DFT results

Within DFT (r2SCAN), the 96 O atoms in amorphous InGaZnO4 of low density (4.75 g/cm³) (defect-free, quenched sample 6) (remark: not checked against measurements; a learned potential made the glass) is found to have a standard deviation over atoms of the initial-state O 1s shift of 0.39 eV, a lowest initial-state O 1s binding-energy shift (relative to their mean) of -0.87 eV and a highest initial-state O 1s binding-energy shift (relative to their mean) of 1.05 eV.
Within DFT (r2SCAN), Ti hopping between interstitial positions in cubic BN (F4̄3m) (path: the lowest for long-range travel, charge +2) (remark: not checked against measurements) is found to have a migration barrier of 1.16 eV.
the gas-phase dissociative ionization e⁻ + SnCl3(NCO) → SnCl2(NCO) + Cl⁺ + 2 e⁻ was studied in r2SCAN-D4//ωB97X-D3(BJ) (remark: not checked against measurements), where its thermochemical threshold energy at 0 K equals 16.51 eV.
A nearest-neighbor S_As–Si_As pair in GaAs (charge 0, Cs symmetry, local vibrational mode: the 2nd highest of 3) was studied in HSE06 at r2SCAN's lattice, where its harmonic wavenumber (64-site cell, one k-point) equals 409 cm-1.
Within DD-RSH-CAM, N_Se in ZnSe (remark: this method missed its lab check) is found to have a highest stable charge of 0.00 e and a lowest stable charge of -1 e.
An In atom (with a share of the trapped electrons; neighbours O at 2.06, 2.24 and 2.29 Å; H at 2.13 Å; nearest metal In at 2.75 Å; 1.7 Å from the defect) at an O vacancy holding one H (charge -1; as H on metal; the missing O was bonded to 3 In; nearest metals In at 1.7 Å, In at 2.1 Å, In at 2.3 Å, Ga at 3.0 Å and Zn at 3.1 Å) in amorphous InGaZnO_x (In/Ga/Zn molar ratio 4/2/3) was studied in LAK on r2SCAN geometries (remark: such values missed their lab check, which had only other elements; a learned potential made the glass; it may ionize in a larger cell; metals trap two of the electrons, and in HSE06 such forms are almost never as stable as charge +1), where its quadrupole coupling C_Q of ¹¹⁵In equals -320 MHz and its field-gradient asymmetry η equals 0.57.
Within DFT (r2SCAN), defect complex of an oxygen vacancy and an added nitrogen atom near the a-Al₂O₃/a-InGaZn₄O₇ heterointerface (0.2 Å into the a-Al₂O₃ from interface 1) (remark: one site in one model; a metastable level in HSE06; the glass itself may hold the carrier; the same calculation in HSE06 missed its lab check) is found to have a transition level above valence band of amorphous InGaZn4O7 (+1/0) of 0.16 eV and a transition level above valence band of amorphous InGaZn4O7 (0/-1) of 0.52 eV.
An O atom (bonded to 3 In and 1 Ga; 3.85 Å from the defect) at an O vacancy holding one H (charge +1; as H on metal; the missing O was bonded to 2 In and 1 Ga; nearest metals Ga at 1.9 Å, In at 2.0 Å, In at 2.1 Å, Ga at 3.4 Å and In at 3.6 Å) in amorphous InGaO_x (In/Ga = 2/1) was studied in LAK on r2SCAN geometries (remark: such values missed their lab check; a learned potential made the glass), where its quadrupole coupling C_Q of ¹⁷O equals -1.60 MHz.
One HCl molecule in organosilicate glass (SiCOH) with two methyl groups to three Si (modelled as Si27C18O45H54) (at one cell's lowest site, centred 2.67 Å from the nearest atom of the undisturbed glass, closest contact H to O 1.80 Å) was studied in rev-vdW-DF2 on r2SCAN+rVV10 geometries (remark: not checked against measurements; the glass is a bond-switching model), where its solution energy (from the free gas, negative if bound) equals -0.36 eV.
Tricarbonyl(trimethylenemethane)ruthenium adsorbed on a full inhibitor layer of acetic acid (bound by AcOH + NH2* → C2H3O2* + NH3; 4.3 per nm²), less one molecule per cell, on non-crystalline Si₃N₄ with 4.3 surface NH₂ and 4.3 surface NH per square nanometer (surface cell area 1.16 nm², p = 10 Pa) was studied in transition-state theory on rev-vdW-DF2//r2SCAN+rVV10 (remark: not checked against measurements; one patch of a glass that a learned potential made; the slab has a lower form; with estimated vibrations), where its log10 of the equilibrium fractional coverage by the intact molecule, ignoring reactions (250 °C) equals -9.3.
thermal atomic layer deposition of ruthenium on Ru(0001) from (2,4-dimethylpentadienyl)(ethylcyclopentadienyl)ruthenium and then N₂H₄ (doses: 10 Pa for 2 s then 100 Pa for 10 s, with 5 s purges, dmpd: 2,4-dimethylpentadienyl) was studied in a mean-field microkinetic model on r2SCAN+rVV10//rev-vdW-DF2 (worse than guessing on published processes) (remark: this model missed its lab check; the model has no sink for the precursor's carbon, so any that stays limits growth; no growth of Ru, with solid C favoured; that may be false, as this functional puts deposition too far uphill), where its net Ru growth per cycle (100 °C) equals 0.00 atoms/nm², its net Ru growth per cycle (200 °C) equals 0.00 atoms/nm², its net Ru growth per cycle (300 °C) equals 0.00 atoms/nm² and its net Ru growth per cycle (400 °C) equals 0.00 atoms/nm².
Within HSE06 on r2SCAN geometries, an O atom (neighbours Zn at 1.95 Å (which has 4 O), Zn at 1.97 Å (5 O), In at 2.11 Å (5 O), Zn at 2.13 Å (4 O); 2.52 Å from the defect) at interstitial H (charge 0; as unbonded H; nearest metals Zn at 2.3 Å, Ga at 2.5 Å, Zn at 2.7 Å, Ga at 2.7 Å and In at 2.7 Å) in amorphous InGaZnO_x (In/Ga/Zn molar ratio 1/2/1) (remark: a learned potential made the glass; this form is never the stable one in HSE06) is found to have a net s spin on the atom (in its PAW sphere) of 0.002 electrons and a net p spin on the atom (in its PAW sphere) of 0.039 electrons.
cubic LiRhIn₂ (Fm3̄m) was studied in r2SCAN+SOC + Boltzmann transport (remark: the same calculation in r2SCAN missed its lab check), where its phonon-limited resistivity at 295 K equals 8.95 μΩ cm, its phonon-limited resistivity at 373 K equals 11.5 μΩ cm and its phonon-limited resistivity at 673 K equals 20.9 μΩ cm.
Within r2SCAN+rVV10, polar orthorhombic (Pca21) HfO2 with Lu on 6.25% of the cation sites and compensating vacancies on 1.56% of the O sites (stress-free, one quasi-random Hf30Lu2O63 cell, uniform polarization reversal with the polar and spacer layers swapping roles) (remark: not checked against measurements) is found to have an energy of the reversed state relative to the start, with the dopants left in place of 13.4 meV per formula unit and a spontaneous polarization (half the charge switched along c) of 50.1 μC/cm².
Al(N(CH3)2)2I adsorbed on Al-terminated θ-CuAl2(001) was studied in detailed balance with unit sticking on RPBE//rev-vdW-DF2 (remark: the same calculation in rev-vdW-DF2 missed its lab check on binding energies), where its log10 of the desorption rate constant in s⁻¹ (200 °C) equals 7.1, its log10 of the desorption rate constant in s⁻¹ (300 °C) equals 9.4 and its log10 of the desorption rate constant in s⁻¹ (400 °C) equals 10.9.
layer of H adatoms on the (110) surface of RhAl with mixed Al-Rh termination (A = 1.01 nm²) was studied in rev-vdW-DF2, where its work function (15.8 per nm²) equals 4.32 eV, its mean Bader charge per adsorbate (15.8 per nm²) equals -0.31 e, its work function (17.8 per nm²) equals 4.52 eV, its mean Bader charge per adsorbate (17.8 per nm²) equals -0.30 e, its work function (21.8 per nm²) equals 4.94 eV and its mean Bader charge per adsorbate (21.8 per nm²) equals -0.31 e.
N on O's site in amorphous In-Ga-Zn oxide (In:Ga:Zn = 2:2:1) (at an O site originally bonded to Ga at 1.86 Å, In at 2.09 Å, In at 2.23 Å, Fermi level at the conduction band minimum, against ½N2 and ½O2) was studied in DD-PBE0 (remark: a learned potential made the glass; not checked against measurements, and a related check on crystals missed; one site in one model), where its formation energy (charge -1) equals 3.36 eV.
gaseous CoCp(CO)(NH3)⁻ (doublet, in loosely held pieces, anion of: ammine(carbonyl)(cyclopentadienyl)cobalt) was studied in ωB97X-D3(BJ), where its shortest Co-C distance equals 1.687 Å and its Co-N distance equals 3.766 Å.
An F atom (bonded to Ti of the surface; one of 2 alike) of reacted F2 (split into 2 × F (on Ti)) on TiN(111) slab capped by a complete O plane in place of the next N plane, with one O–H bond per three capping O atoms (areal coverage of 1.08 per square nanometer) was studied in RPBE ΔSCF on r2SCAN+rVV10 geometries (remark: its lab check passed, but had no case like this; an idealized termination; other products may be lower), where its core-level F 1s binding energy (from the Fermi level, calibrated to one measured line) equals 684.66 eV.
Within r2SCAN+rVV10, the reaction benzotriazole → C6H4N3* + H* (by N-H scission, opening one of the surface's Si-O bonds) on amorphous SiO2 with 4.1 OH per nm² (1.45 nm² cell) (remark: not checked against measurements; one patch of a glass that a learned potential made; the slab has a lower form) is found to have a reaction energy (from the separated reactants to the adsorbed products) of -0.47 eV.
Within rev-vdW-DF2//r2SCAN+rVV10, the etch step *Rh + *Cl → RhCl(g) (the Rh is an adatom, and takes Cl from the terrace) on Rh(111) with 1.0 Cl per nm² on its terrace (0.99 nm² cell) (remark: not checked against measurements; its electronic state is in doubt; r2SCAN+rVV10's magnetism here may be an artefact; the open-shell product is less sure) is found to have an overall barrier (largest rise from any state to a later one, desorption included) of 4.36 eV.
Within ωB97X-D3(BJ), the gas-phase exchange reaction of (TMEDA)NiCl₂ with Si₂H₆ yielding (TMEDA)NiHCl and SiH₃SiH₂Cl (tmeda: tetramethylethylenediamine) (remark: a ground state's spin is unsure) is found to have a reaction entropy at 298 K and 1 bar of 24.8 J/(mol K) and a zero-point contribution to the reaction enthalpy of -2.1 kJ/mol.
SiFCH₃ adsorbate on Mo₃Si(110), Si-terminated was studied in rev-vdW-DF2, where its net Bader charge on the adsorbate equals -0.02 e, its work function change on adsorption (one adsorbate per 1.35 nm²) equals 0.01 eV and its highest harmonic wavenumber of the adsorbate equals 3029 cm-1.
A nearest-neighbor O_C–Hᵢ pair in zincblende SiC (most stable configuration of each charge state) was studied in hybrid DFT (HSE06) (remark: the pair may not be bound; not checked against measurements), where its relaxation volume (charge +3, Fermi level at the valence band top) equals 1.1 Å³, its relaxation volume (charge +3, Fermi level at the conduction band bottom) equals -0.1 Å³, its slope of the formation energy with tensile biaxial strain in the (001) plane (charge +3, Fermi level at the valence band top, minimum over orientations) equals -44 meV/%, its slope of the formation energy with tensile biaxial strain in the (001) plane (charge +3, Fermi level at the valence band top, maximum over orientations) equals -9 meV/%, its slope of the formation energy with tensile strain under uniaxial stress along [110] (charge +3, Fermi level at the valence band top, minimum over orientations) equals -47 meV/% and its slope of the formation energy with tensile strain under uniaxial stress along [110] (charge +3, Fermi level at the valence band top, maximum over orientations) equals 16 meV/%.
Within hybrid DFT (HSE06), Zr on Hf's site in HfO2 (Pca21) (in its lowest form at each charge) (remark: the supercell may bias an open shell's anisotropy; not checked against measurements) is found to have a slope of the formation energy with tensile biaxial strain in the (001) plane (charge -1, Fermi level at the valence band top) of -58 meV/% and a slope of the formation energy with tensile strain under uniaxial stress along [100] (charge -1, Fermi level at the valence band top) of 14 meV/%.
Within ωB97M(2)//PBE0-D3(BJ), the gas-phase reaction SiF2Cl2 → SiFCl2 + F is found to have a bond dissociation enthalpy at 298 K of 655.3 kJ/mol.
the gas-phase dissociation InCl2(OtBu)⁺ → InCl(OtBu)⁺ + Cl was studied in ωB97M-V//ωB97X-D3(BJ) (remark: not checked against measurements; the ion is at best metastable), where its dissociation energy at 0 K equals 1.99 eV.
Within r2SCAN-D4/SMD//B3LYP-D4, the aqueous cleavage of the Sn-O bond of Sn(OH)3-OSn(OH)2CH3 (a cluster model of a tin-oxo resist) by HF2⁻ (explicit solvation by 3 further H2O, 1 mol dm⁻³ etchant, mechanism in which the metal first coordinates the new ligand) (remark: this method missed its lab check; includes the metal's uptake of water; the metal may hold too few waters; forms with a further bridge, which can be much lower, were left out) is found to have a Gibbs energy of the reactant complex relative to the separated reactants (25 °C) of -32.5 kJ/mol, a Gibbs energy of the first transition state relative to the separated reactants (Sn-F forms and H transfer, 25 °C) of -18.9 kJ/mol, a Gibbs energy of the intermediate relative to the separated reactants (with the bond whole and a new group other than water on the metal, 25 °C) of -78.0 kJ/mol, a Gibbs energy of the second transition state relative to the separated reactants (Sn-O breaks, 25 °C) of -38.4 kJ/mol and a Gibbs energy of the product complex relative to the separated reactants (25 °C) of -92.4 kJ/mol.
Y_Si in Si (charge 0, spin 1/2, about C1 symmetry, nucleus: Y with 6 Si at 2.70 to 3.31 Å, part of the defect, 2.8 Å from the atom with the most spin) was studied in hybrid DFT (HSE06) (remark: sensitive to the k-mesh; the isotropic part lacks core polarization), where its principal ⁸⁹Y hyperfine value (smallest in size) equals 5.25 MHz, its principal ⁸⁹Y hyperfine value (middle in size) equals 6.49 MHz and its principal ⁸⁹Y hyperfine value (largest in size) equals -13.3 MHz.
fluorite-type AuIn₂ was studied in TASK (remark: not checked against measurements), where its Fermi surface area summed over both spins equals 27.5 Å⁻², its mean Fermi velocity equals 13.8 ×10⁵ m/s and its density of states at the Fermi level equals 0.309 states/(eV atom).
W_Ga in GaN was studied in hybrid DFT (HSE06), where its zero phonon line (electron capture at charge +3) equals 1.75 eV, its relaxation energy (electron capture at charge +3) equals 0.58 eV, its mean phonon energy (electron capture at charge +3) equals 91 meV, its lower bound on the Huang Rhys factor (electron capture at charge +3) equals 6.3, its classical barrier to nonradiative capture (electron capture at charge +3) equals 0.59 eV and its emission peak if radiative (electron capture at charge +3) equals 1.17 eV.
Within LAK, Al-for-Hf substitution in a monoclinic HfO₂(001) stack with TaN(001) electrodes on both sides (3.2 Å from the electrode's outer plane at interface 1, in the monoclinic HfO2, at a site bonded to 1 N + 6 O, 7.5×10¹³ per cm²) (remark: one site in one model; the defect moves or rebonds away from this site; includes another atom's leaving its site) is found to have a number of Bader electrons that the electrode gains from the defect of -0.56 and a Bader charge of the Al atom of 1.68 e.